Simulation summary

Task: estimate the r²SCAN+rVV10 result for the band of the O-H stretch of weakly hydrogen-bonded OH bonded to In and Si (one mode per cell) at the reacting site before the step In-O-H* + HfCl4 → In-O-HfCl3* + HCl (earlier: InMe3 binds at O-H and loses Me as CH4, then H2O replaces the grafted group's Me with OH, releasing CH4 (twice)) on α-cristobalite SiO2(101) surface with 4.9 single silanol groups per nm² (1.6 nm² supercell) (remark: such values missed their lab check in r2SCAN+rVV10; rough for a hydrogen-bonded group).
Answer: band position with Morse anharmonic correction 3387 cm-1